Computed values

With DFT (r2SCAN), we obtain for the (0 1 0) orthorhombic Ni4IrN surface (Cmmm) a non-dissociative H2O adsorption energy with the r2SCAN functional of -0.29 eV.

With DFT (r2SCAN), we obtain for the (0001) rhombohedral SnVO2 surface (R-3m) a non-dissociative H2O adsorption energy with the r2SCAN functional of -0.56 eV.

Calculations on the (1 0 0) monoclinic Ni3Cu2 surface (C2/m) with DFT (r2SCAN) yield a non-dissociative H2O adsorption energy with the r2SCAN functional of -0.57 eV.

With DFT (r2SCAN), we obtain for a (0001) slab of rhombohedral Nb2InC (niobium indium carbide) (R-3m) a non-dissociative H2O adsorption energy with the r2SCAN functional of -0.30 eV.

With DFT (r2SCAN), we obtain for the (0 0 1) tetragonal Sc2Rh3Bi2 surface (I4/mmm) a non-dissociative H2O adsorption energy with the r2SCAN functional of -0.11 eV.

With DFT (r2SCAN), we obtain for the (0001) rhombohedral CoRuPd surface (R-3m) a non-dissociative H2O adsorption energy with the r2SCAN functional of -0.53 eV.

Calculations on the (2 0 1) tetragonal FeAl2B2 surface (P4/mbm) with DFT (r2SCAN) yield a non-dissociative H2O adsorption energy with the r2SCAN functional of -0.44 eV.

Calculations on the (011) surface of LiMgMnIn13GaAs16 (C2) with DFT (r2SCAN) yield a non-dissociative H2O adsorption energy with the r2SCAN functional of -1.12 eV.

With DFT (r2SCAN), we obtain for the (1 1 1) cubic NiPt7 surface (Fm-3m) a non-dissociative H2O adsorption energy with the r2SCAN functional of -0.72 eV.

Calculations on the (0 0 1) orthorhombic ordered W0.5Mo0.5 surface (Cmme) with DFT (r2SCAN) yield a non-dissociative H2O adsorption energy with the r2SCAN functional of -0.62 eV.

Calculations on the (0 0 1) monoclinic Ni2Cu49Ge6 surface (Cm) with DFT (r2SCAN) yield a non-dissociative H2O adsorption energy with the r2SCAN functional of -0.58 eV.

With DFT (r2SCAN), we obtain for the (0 0 1) monoclinic Co2Ni2Pt5 surface (C2/m) a non-dissociative H2O adsorption energy with the r2SCAN functional of -0.27 eV.

Calculations on the (1 1 1) cubic CrIr3 surface (Pm-3m) with DFT (r2SCAN) yield a non-dissociative H2O adsorption energy with the r2SCAN functional of -0.72 eV.

With DFT (r2SCAN), we obtain for the (1 1 1) tetragonal IrPd12Pt12Cu7 surface (P4/mmm) a non-dissociative H2O adsorption energy with the r2SCAN functional of -0.76 eV.

With DFT (r2SCAN), we obtain for the (0001) hexagonal Ta3GaC2 surface (P63/mmc) a non-dissociative H2O adsorption energy with the r2SCAN functional of -0.76 eV.

With DFT (r2SCAN), we obtain for the (0001) surface of Ba2Bi12Te21 (R-3) a non-dissociative H2O adsorption energy with the r2SCAN functional of -0.42 eV.